Computed values

When an N vacancy in a TiN(001)-electrode stack of amorphous HfO2 holding 5.2 more O per nm² (interface 1, electrode-side interfacial plane, coordination 1 Hf + 5 Ti, 8.6×10^13 cm^-2) is calculated with r²SCAN (remark: one site in one model; the defect moves or rebonds away from this site), the minimum Ti–Ti separation across the vacancy is 3.04 Å.

When an N vacancy in a stack of amorphous SiO2 between TiN(001) electrodes with 1.7 more O per nm² (4.2 Å inside the electrode from interface 1, at a site bonded to 6 Ti, 8.6×10¹³ per cm²) is calculated with r²SCAN (remark: one site in one model), the minimum Ti–Ti separation across the vacancy is 3.03 Å.